Simulation summary

compound, case, theory, remark, result
amorphous SiO2 with 4.1 OH per nm², "band of the symmetric N-C stretch of CH3 bonded to N (2 modes per cell) at the reacting site before the step O-H* + O-Hf(C5H5)(NMe2)2* → (O)2Hf(C5H5)(NMe2)* + HNMe2 (earlier: HfCp(NMe2)3 binds at O-H and loses NMe2 as HNMe2), 1.5 nm² cell", PBEsol, "such values missed their lab check in r2SCAN+rVV10; one small patch, and a learned potential made the glass", harmonic wavenumber (intensity-weighted mean) 941 cm-1
aminated monoclinic HfO₂(001) covered with bridging NH₂ (3.8 per nm²) and bridging OH (3.8 per nm²), "band of the bend of OH bonded to two Hf and Mo (the higher in wavenumber of 2 such; one mode per cell) at the reacting site after the step N-H* + MoO2Cl2 → N-MoO2Cl* + HCl, 1.1 nm² cell", rev-vdW-DF2, such values missed their lab check in r2SCAN+rVV10; the product may have lower forms, harmonic wavenumber 930 cm-1